First-principles data

When scheelite-type YVO4 is calculated with r2SCANh, the formation energy is -3.29 eV/atom.
We ran r2SCAN+rVV10 on Sb8Te3 [No. 166] and found that its volume is 31.6 Å³/atom.
We ran r2SCAN+rVV10 on the (100) face of sodium tin selenide NaSn3Se4 [No. 139] and found that its work function is 4.58 eV.
When the (11-20) surface of Rh2Bi3 [P63/mmc] is calculated with r2SCAN, the work function is 4.38 eV.
When Zn8CrTa7O28 [P1] is calculated with r2SCAN, the volume is 12.3 Å³/atom.
We ran r2SCAN+rVV10 on a neutral Te vacancy in Ge3Te4 [R-3m] (Te-rich) and found that its formation energy is 0.80 eV.
We ran r2SCAN+rVV10 on Ca3Se2Cl2 [No. 166] and found that its formation energy is -2.52 eV/atom.
We ran the study of doping limits (r2SCAN+rVV10, against HSE06's band edges) on Ag2CdSnTe2Se2 [C2] and found that its n-type doping limit below the conduction-band bottom is 0.04 eV and its p-type doping limit above the valence-band top is 0.19 eV.